Computed values

## 2H-WTe$_{2}$ (space group P6$_{3}$/mmc)
r2SCAN+rVV10 results
theoretical density: 9.46 g cm⁻³
formation energy ΔE$_{cp}$ relative to the most competing phases: 30 meV/atom
crystal binding energy relative to isolated atoms: 4.55 eV atom⁻¹
experimental value: WTe2 (orthorhombic, Pmn21): density 9.43 g/cm³ (298 K)

## GaSiSb (space group Pm)
r2SCAN+rVV10 results
heat of formation: -0.1 eV atom⁻¹